First-principles data

r2SCAN predicts that triclinic TaAsO4 [P-1, no. 2] has an average LO phonon energy of 76 meV.